- In2GaAlO6 (P1), neutral O vacancy (next to 2 Al and 1 In), 30-atom cell: r²SCAN mean outward shift of the defect site's first shell of neighbours -0.010 Å, largest shift of a host atom 0.534 Å
- In2Ga6Se7S (Cm, no. 8): PET-OMat-S+D3(BJ) (machine-learned potential) bulk modulus 29 GPa
- fcc RuH (110), slab thickness = 5.6 Å: r²SCAN work function 4.44 eV
- NiSn (P63/mmc), (11-20) surface, 13.7 Å film: LDA work function 4.77 eV